Calculated properties

Calculations on an H atom (neighbours In at 2.07 Å (which has 5 O), In at 2.12 Å (4 O), In at 2.14 Å (4 O); nearest O at 2.73 and 2.73 Å) at an O vacancy holding two H (charge +2; as one H on metal and a hydroxyl; the missing O was bonded to 3 In; nearest metals In at 2.1 Å, In at 2.1 Å, In at 2.2 Å, In at 3.0 Å and In at 3.5 Å) in amorphous phase of In-Ga-Zn-O with 4:1:1 cation stoichiometry with HSE06 on r2SCAN geometries (remark: such values missed their lab check, which had only other elements; a learned potential made the glass; the structure isn't a minimum in HSE06) yield a ²H quadrupolar coupling constant (C_Q) of -0.029 MHz and a η (EFG) of 0.65. Calculations on a Si dangling bond (backed by two Si and one O) with added O near the interface of HfSiO4 on Si(001) (0.6 Å from the bottom HfSiO₄/Si(001) interface (interface 2), on the Si side) with HSE06 (remark: one site in one model; the site was built around H, so may be tight; a lower structure may be missing; the passivant also bonds to other atoms; includes a wider rearrangement of the stack; not checked against measurements) yield a dissociation energy to release a free O atom with the Fermi level at the VBM of Si (positive if bound) of 6.69 eV, an E_bind (isolated O atom reference, E_F = E_V + E_g/2 of Si, > 0 if bound) of 7.63 eV and an E_bind (isolated O atom reference, E_F = E_CBM(Si), > 0 if bound) of 8.19 eV. Calculations on Zn-substituted BAs (F-43m, B-site dopant fraction 3.12%, dopant concentration 1.1×10²¹ cm⁻³) (periodically repeated neutral dopants, lattice constants fixed at the undoped r2SCAN values, no SOC) with HSE06 on r2SCAN geometries (remark: not checked against measurements) yield an E_VBM − E_F of the pure host at equal hole concentration with a homogeneous compensating background charge of 0.392 eV. Calculations on a complex of substitutional Mg on the Hf site and substitutional Nb on the Hf site (MgHf–NbHf) in baddeleyite-type hafnium oxide (minimum-energy configuration at every charge state) with DD-r2SCAN (remark: not checked against measurements) yield a relaxation volume of the defect with charge -2, electron chemical potential at the VBM of 2.1 Å^3 and a relaxation volume in charge state -2 with the Fermi level at the conduction band minimum of -0.4 Å^3. Calculations on an extra Ni atom in amorphous SiOₓ with x = 1.75 (charge 0, mean over cells) with HSE06 on r2SCAN geometries (remark: not checked against measurements; the glass is a bond-switching model) yield an E_m (10 Å, from lowest-energy site) of 2.40 eV. With r2SCAN ΔSCF on r2SCAN+rVV10 geometries, we obtain for a C atom (bonded to 2 H and 2 C) of intact adsorbed EtCOOH on adsorbate-free Co (0001) facet (at a coverage of 1.19/nm²) (remark: not checked against measurements; the hole is probably overscreened in this small cell; a charge-transfer final state, so the main line may lie higher) a core-level C 1s binding-energy shift (relative to C bonded to 2 H and 2 C in gaseous EtCOOH, after adding the adsorbate-free surface's work function) of -0.31 eV and a final-state (screening) part of the C 1s shift (relative to C bonded to 2 H and 2 C in gaseous EtCOOH, after adding the adsorbate-free surface's work function) of -1.93 eV. Calculations on an O atom (bonded to 1 In and 3 Zn; 3.84 Å from the defect) at an O vacancy holding one H (charge +1; as H on metal; the missing O was bonded to 1 In and 3 Zn; nearest metals In at 1.8 Å, Zn at 2.1 Å, Zn at 2.3 Å, Zn at 3.1 Å and Zn at 3.3 Å) in In-Zn-O in the amorphous phase (In:Zn at. ratio 1:1) with LAK on r2SCAN geometries (remark: such values missed their lab check; a learned potential made the glass; includes a lasting rearrangement of the glass) yield a ¹⁷O quadrupolar coupling constant C_Q of 2.84 MHz. With r2SCAN+rVV10, we obtain for the Ta(110)/wz-Ga₀.₆₇Sc₀.₃₃N(0001)/Ta(110) heterostructure under short-circuit conditions (8 cation planes thick, ordered alloy with zigzag chains of the rarer cation, bcc Ta strained to fit the film, single domain, planes counted from the interface that the polarization points away from) (remark: not checked against measurements; the electrode is strained by up to 6.4%; an interface reacted) a local cation–anion polar displacement normal to the interface at cation plane 1 of 1.35 angstrom, a local cation–anion polar displacement normal to the interface at cation plane 2 of 0.57 angstrom, a local cation–anion polar displacement normal to the interface at cation plane 3 of 0.57 angstrom, a local cation–anion polar displacement normal to the interface at cation plane 4 of 0.58 angstrom, a local cation–anion polar displacement normal to the interface at cation plane 5 of 0.58 angstrom and a local cation–anion polar displacement normal to the interface at cation plane 6 of 0.60 angstrom. Calculations on a single O adatom on Os(0001) with r2SCAN+rVV10 (remark: not checked against measurements) yield an E_b of the adatom relative to the free atom (negative = bound) of -5.798 eV. With PBEsol on rescaled r2SCAN geometries, we obtain for cleavage through a sheet of Zr on Mo sites in the (100) plane of Mo (space group Im-3m) (2.52 Zr per nm² or 1 per 4 primitive cells of the plane, neutral cell, cut between atomic planes 1.58 Å apart) (remark: the same calculation in r2SCAN missed its lab check; may be of another magnetic state) a change in relaxed work of separation per Zr atom (bulk-to-surface segregation energy, negative if embrittling) of -1.14 eV and a relative change in relaxed W_sep vs. the pure crystal of -6.6 %. Calculations on a complex of substitutional Al on the Si site and substitutional O on the C site (AlSi–OC) in 4H-silicon carbide (4H polytype, charge 0, spin 1/2, on the hexagonal site of C and the quasi-cubic site of Si, about C1 symmetry, nucleus: O with 2 Si at 1.77 to 1.78 Å and 1 Al at 1.94 Å, part of the defect, 2.58 Å from the atom with the most spin) with HSE06 yield a site-projected net spin of p character (PAW sphere) of 0.042 electrons. Calculations on one added atom of aluminum in Al₃Li (space group Pm-3m) (on a Li site, having kicked out the Li atom) with PBEsol + dilute-defect thermodynamics (remark: not checked against measurements; defects are too plentiful for the dilute model) yield an effective E_f of the defect in stoichiometric material at low T of 2.18 eV. Calculations on the band of the O-H stretch of weakly hydrogen-bonded OH bonded to Si (the lower in wavenumber of 2 such; 4 modes per cell) at the reacting site after the step O-MoOCl3* + NH3 → O-MoOCl2(NH2)* + HCl (earlier: MoOCl4 binds at O-H and loses Cl as HCl) on OH-terminated α-cristobalite SiO₂(101) with 4.9 single Si-OH groups per nm² (1.6 nm² supercell) with r2SCAN+rVV10 (remark: such values missed their lab check in r2SCAN+rVV10; the product may have lower forms) yield an intensity-weighted band center in the harmonic approximation of 3700 cm⁻¹ and a harmonic freq. (deuterated, H → D) of 2695 cm⁻¹. Calculations on an In atom (bonded to 6 O; 3.75 Å from the defect) at interstitial H (charge -1; as H on metal; nearest metals In at 1.9 Å, In at 2.7 Å, In at 2.9 Å, In at 3.1 Å and In at 3.2 Å) in In₂O₃ in the amorphous state with r2SCAN (remark: such values missed their lab check, which had only other elements; a learned potential made the glass; usually not the lowest form at this charge) yield a ¹¹⁵In C_Q of 127 MHz and a η (EFG) of 0.64. With HSE06-D3(BJ)//r2SCAN+rVV10, we obtain for the reaction TaCl5 → TaCl4* + Cl* (dissociative adsorption) on bare Si(100)-p(2×2) with buckled dimers (1.18 nm² surface cell) (remark: its electronic state is in doubt; its k-points omit Γ, so the gap may be too wide) a calculated final-state thin-slab band gap (products adsorbed, surface states included) of 0.53 eV. With DD-RSH-CAM, we obtain for interstitial Fe in WO3 (space group P21/c) (remark: a lower state may be missing; a less sure level; less sure for a partly filled d or f shell; a charge may not be stable; this method missed its lab check) a (3+/2+) defect level above the top of the valence band of 3.13 eV, a (3+/2+) defect level below the bottom of the conduction band of 0.73 eV, a (2+/1+) defect level above the top of the valence band of 3.42 eV and a (2+/1+) defect level below the bottom of the conduction band of 0.44 eV. With HSE06 ΔSCF on r2SCAN+rVV10 geometries, we obtain for a surface Zr atom (bonded to 6 O, and to O of the adsorbate; 1.2 Å below the adsorbate-free surface's top heavy atom) beside intact adsorbed AlMe2(OiPr) on hydroxylated monoclinic ZrO2(-111), with 4.5 bridging OH per nm² (coverage 0.75 per nm²) (remark: its lab check passed, but had no case like this; a bond of the surface opens; less sure for a transition metal in a compound) a Zr 3d5/2 relative binding energy (substrate line set to zero) of 0.23 eV. With r2SCAN, we obtain for As substituting for Si at the coincidence interface of B20 CoSi(001) with Ti(0001) (substitutional solute on the most compressed Si site, one solute atom per 1.15 nm² of interface, 6:15 surface-cell coincidence, in-plane rotation of 0°, in-plane strains of 3.4% and -0.5% in Ti) (remark: not checked against measurements; an idealized interface, with no sites tried inside the Ti; the partner has distorted; r2SCAN probably overstates its magnetism; a lower structure may exist; a lower, rearranged form isn't counted; may not be fully relaxed; the host has moments that may be an artifact; the interface was relaxed in a higher electronic state) an E_seg relative to a substitutional site in bulk CoSi (negative if bound) of -0.12 eV. With RPBE on r2SCAN geometries, we obtain for W migration by the vacancy mechanism in IrAl (space group Pm-3m) (on Al's site, paired with a vacancy of Al) (remark: not checked against measurements; may not be converged with the cell's size) a binding energy of the solute–vacancy pair (positive values mean binding) of 0.40 eV. Calculations on gaseous MoCl(NCMe)2 (name: bis(acetonitrile)chloromolybdenum) with CCSD(T)//ωB97X-D3(BJ) (remark: not checked against measurements; a large triples correction) yield an adiabatic ionization potential with rearrangement of the cation of 6.75 eV. With RPBE, we obtain for a regular interfacial Si-N bond at polar 4H-SiC faces covered by nitrided SiO₂ (0.3 Å into the amorphous SiO2 from interface 1, the Si face, (0001), of 4H-SiC against nitrided SiO2, total charge 0, reaction: among the atoms of Si-N + HCl, a step that breaks Si-C and Cl-H and forms Si-Cl, Si-C and N-H) (remark: one path at one site in one model; a more direct path may be much lower; more than one step, with one saddle converged; the reactants have a lower arrangement; not checked against measurements) a forward reaction barrier of 0.37 eV. With harmonic transition-state theory on r2SCAN+rVV10//rev-vdW-DF2, we obtain for the reaction Ta(HN(CH3)2)(N(CH3)2)4(NH)* → Ta(N(CH3)2)4(NH)* + HN(CH3)2* on N-terminated ε-TaN(10-11) (remark: the same calculation in rev-vdW-DF2 missed its lab check on barriers) a base-10 logarithm of the forward reaction rate constant in s⁻¹ at 200 °C of 11.7, a base-10 logarithm of the forward reaction rate constant in s⁻¹ at 300 °C of 12.1, a base-10 logarithm of the forward reaction rate constant in s⁻¹ at 400 °C of 12.4 and a common logarithm of the rate constant of the back reaction in s⁻¹ per site, at 300 °C and unit coverages of -17.8. With transition-state theory on RPBE with rev-vdW-DF2's prefactor, we obtain for one yttrium atom adsorbed on the bare (001) face of β-phase Mo₂N (remark: the same calculation in r2SCAN+rVV10 missed its lab check on barriers) a surface-diffusion hop rate per path, lowest-barrier direction, 25 °C of 66 s⁻¹, a surface-diffusion hop rate per path, lowest-barrier direction, 100 °C of 7800 s⁻¹, a surface-diffusion hop rate per path, lowest-barrier direction, 250 °C of 1.8e+06 s⁻¹ and a surface-diffusion hop rate per path, lowest-barrier direction, 400 °C of 3.7e+07 s⁻¹. Calculations on a Zn atom (neighbours O at 2.00, 2.02 and 2.08 Å; H at 1.67 Å; nearest metal Zn at 2.58 Å; 1.67 Å from the defect) at an O vacancy holding one H (charge -1; as H on metal; the missing O was bonded to 4 Zn; nearest metals Zn at 1.7 Å, Zn at 1.8 Å, Zn at 1.9 Å, Zn at 2.1 Å and Zn at 3.2 Å) in In-Zn-O in the amorphous phase (In:Zn at. ratio 1:5) with LAK on r2SCAN geometries (remark: such values missed their lab check; a learned potential made the glass; it may ionize in a larger cell; metals trap two of the electrons, and in HSE06 such forms are almost never as stable as charge +1) yield a ⁶⁷Zn quadrupole coupling constant (C_Q) of -9.4 MHz and a η (EFG) of 0.47.